First-principles data

We ran r²SCAN+U and HSE06 on Ag2Co3(P2O7)2 (space group P-1) and found that its frequency of the highest polar LO mode is 1229 cm⁻¹.
We ran r²SCAN+rVV10 on triclinic AuSiF6 (space group P-1, No. 2) and found that its absolute local spin moment on Au including SOC is 0.59 Bohr magnetons and its spin contribution to the total magnetic moment with SOC is 0.94 μB per formula unit.
We ran r²SCAN on orthorhombic TeO3 (tellurium trioxide) (space group Pnna, No. 52) and found that its wavenumber ν̃ of the most intense IR line is 428 cm⁻¹, its maximum IR mode intensity is 459 km/mol, its infrared intensity sum is 2854 km/mol and its frequency of the highest polar LO mode is 844 cm⁻¹.
We ran r²SCAN+rVV10 on Ba3AlSb3 (space group Cmce) (at 300 K) and found that its phonon frequency at 50% of cumulative κ_lat (grain size 100 nm) is 34 cm⁻¹ and its phonon frequency at 90% of cumulative κ_lat (grain size 100 nm) is 77 cm⁻¹.
When triclinic GeTeSe (space group P1, No. 1) is calculated with r²SCAN+rVV10 and r²SCAN, the wavenumber ν̃ of the most intense IR line is 202 cm⁻¹, the maximum IR mode intensity is 129 km/mol, the infrared intensity sum is 440 km/mol and the frequency of the highest polar LO mode is 296 cm⁻¹.
We ran r²SCAN on monoclinic BiNbO4 (bismuth niobate) (space group C2, No. 5) (remark: has imaginary modes) and found that its lowest phonon frequency ω_min (imaginary shown as negative) is -64 cm⁻¹, its maximum phonon frequency is 849 cm⁻¹ and its maximum longitudinal phonon frequency at the Gamma point is 775 cm⁻¹.
We ran r²SCAN and r²SCAN+rVV10 on orthorhombic AgGaTeSe (space group I212121, No. 24) and found that its n_a is 2.973, its refractive index n_b (E ∥ b) is 2.972 and its index of refraction for c-polarized light is 2.965.
We ran r²SCAN+U on FeGaRuO6 (space group P-31c) (at 600 K) (remark: metallic, and in good metals electrons carry most of the heat; the lattice part leaves out scattering by electrons, so may be too high) and found that its intragranular κ_lat along the a axis (grain size 100 nm) is 2.4 W/mK, its single-grain lattice thermal conductivity κ_l (b axis, 100 nm grain) is 2.4 W/mK and its intragrain lattice thermal conductivity along c for a grain size of 100 nm is 2.0 W/mK.
We ran r²SCAN+U on triclinic Tl2Co(H2P2O7)2·2H2O (space group P-1, No. 2) and found that its E_above_hull is 0.0 meV atom⁻¹, its ρ is 3.83 g/cm³ and its formation enthalpy with spin-orbit coupling is -1.762 eV per atom.
When Ge2B2O5 (space group P1) (at 600 K) is calculated with r²SCAN, the lattice thermal conductivity along the a axis is 1.4 W/mK, the κ_L along b is 1.3 W/mK and the κ_L along c is 2.3 W/mK.
When orthorhombic BaSi (barium monosilicide) (space group Cmcm, No. 63) is calculated with r²SCAN, the TCR at 300 K is 0.36 % per K, the electrical resistivity at 77 K is 11 μΩ-cm, the current-weighted carrier mean free path ℓ (300 K) is 11 nm, the τ_Drude (300 K) is 24 fs, the κ_el at 300 K from the Wiedemann–Franz relation is 11 W/mK and the plasma frequency is 1.7 eV.
We ran r²SCAN on rhombohedral Ca4GeSi (space group R-3m, No. 166) and found that its pressure shift rate of the highest-frequency vibrational mode is 8.6 cm-1/GPa, its −d ln ω_max/d ln V is 1.40, its minimum mode Grüneisen parameter γ_min (ω ≥ 50 cm-1) is 0.3 and its K_0 is 39 GPa.
When wurtzite MgTe (space group P63mc) is calculated with r²SCAN, the average high-frequency dielectric constant ε_∞ is 5.00, the ⟨ε_static⟩ is 7.2, the mean energy ⟨ħω⟩ of the polar phonon modes is 36 meV and the average phonon energy is 20 meV. When it is measured, the static permittivity is 6.1 (β, wurtzite).
We ran r²SCAN on rhombohedral La3Pt4 (space group R-3, No. 148) and found that its average phonon frequency of the La atoms is 98 cm⁻¹ and its average phonon frequency of the Pt atoms is 68 cm⁻¹.
When rhombohedral MgNiO2 (space group R-3m, No. 166) (at T = 600 K) is calculated with r²SCAN+U, the κ_ph is 11 W/mK, the phonon thermal conductivity of the isotopically pure crystal is 12 W/mK, the lattice thermal conductivity including grain-boundary scattering (100 nm grains) is 8.3 W/mK, the lattice thermal diffusivity (D_lat) is 2.7 mm²/s, the heat capacity at constant volume (C_v) is 4.19 MJ/(m³ K) and the anharmonic linewidth/frequency (heat-capacity-weighted, %) is 2.7.
When tetragonal KAlF4 (potassium tetrafluoroaluminate) (space group P4/mbm, No. 127) is calculated with r²SCAN (remark: has imaginary modes), the lowest phonon frequency ω_min (imaginary shown as negative) is -46 cm⁻¹, the maximum phonon frequency is 776 cm⁻¹ and the maximum longitudinal phonon frequency at the Gamma point is 769 cm⁻¹.